First-principles data

Calculations on rhombohedral Al2MgSe4 in R-3m with r2SCAN+D3(BJ) yield a volume of 23.7 Å³/atom.
Calculations on NbNi5 in F-43m with OFR2 yield a density of states within about 0.2 eV of the Fermi level of 0.752 states/eV per atom.